Calculated properties

DFT (r2SCAN) predicts that Zr₅TiCo₆ (C2/m) has a mean Bader charge (Zr) of 1.37 e, a mean Bader charge (Ti) of 1.30 e and a mean Bader charge (Co) of -1.35 e. DFT (r2SCAN) gives Sc₂AsS (R3̄m) a mean Bader charge (Sc) of 1.66 e, a mean Bader charge (As) of -1.77 e and a mean Bader charge (S) of -1.55 e. r2SCAN+U gives NiGeAsO₆ (P3̄1c) a mean Bader charge (Ni) of 1.49 e, a mean Bader charge (Ge) of 2.55 e, a mean Bader charge (As) of 2.89 e and a mean Bader charge (O) of -1.15 e. DFT (r2SCAN) gives BaMnAsF (P4/nmm) a mean Bader charge (Ba) of 1.56 e, a mean Bader charge (Mn) of 0.79 e, a mean Bader charge (As) of -1.49 e and a mean Bader charge (F) of -0.86 e. DFT (r2SCAN) gives Ca₂NiIn₂ (C2/m) a mean Bader charge (Ca) of 1.35 e, a mean Bader charge (Ni) of -0.96 e and a mean Bader charge (In) of -0.86 e. r2SCAN+rVV10 predicts that La4OsRhCl2 (P2/m) has a mean Bader charge (La) of 1.38 e, a mean Bader charge (Os) of -1.99 e, a mean Bader charge (Rh) of -1.77 e and a mean Bader charge (Cl) of -0.88 e. r2SCAN+U predicts that Cs₄Mn₂PdF₁₂ (I4₁/amd) has a mean Bader charge (Cs) of 0.93 e, a mean Bader charge (Mn) of 2.01 e, a mean Bader charge (Pd) of 1.12 e and a mean Bader charge (F) of -0.74 e. DFT (r2SCAN) gives Pd14AuAl (Amm2) a mean Bader charge (Pd) of -0.10 e, a mean Bader charge (Au) of -0.43 e and a mean Bader charge (Al) of 1.80 e. DFT (r2SCAN) predicts that Sc₂Pd₆Ga (R3̄m) has a mean Bader charge (Sc) of 1.71 e, a mean Bader charge (Pd) of -0.66 e and a mean Bader charge (Ga) of 0.54 e. DFT (r2SCAN) predicts that TiCu₂Zn (F4̄3m) has a mean Bader charge (Ti) of 1.34 e, a mean Bader charge (Cu) of -0.49 e and a mean Bader charge (Zn) of -0.35 e. r2SCAN+U gives Pu₇O₁₂ (R3̄) a mean Bader charge (Pu) of 2.27 e and a mean Bader charge (O) of -1.32 e. DFT (r2SCAN) gives K₂SnTeO₆ (R3) a mean Bader charge (K) of 0.87 e, a mean Bader charge (Sn) of 2.54 e, a mean Bader charge (Te) of 3.37 e and a mean Bader charge (O) of -1.27 e. r2SCAN+U predicts that Cs₂CuAuF₈ (Immm) has a mean Bader charge (Cs) of 0.95 e, a mean Bader charge (Cu) of 1.56 e, a mean Bader charge (Au) of 1.53 e and a mean Bader charge (F) of -0.62 e. r2SCAN+U gives CrZrSnO₆ (P4₂nm) a mean Bader charge (Cr) of 2.13 e, a mean Bader charge (Zr) of 2.72 e, a mean Bader charge (Sn) of 2.59 e and a mean Bader charge (O) of -1.24 e. r2SCAN+U gives ZnCoF₅ (P2₁/c) a mean Bader charge (Zn) of 1.55 e, a mean Bader charge (Co) of 2.02 e and a mean Bader charge (F) of -0.71 e. DFT (r2SCAN) predicts that KLaSiO₄ (Pnma) has a mean Bader charge (K) of 0.83 e, a mean Bader charge (La) of 2.24 e, a mean Bader charge (Si) of 3.29 e and a mean Bader charge (O) of -1.59 e.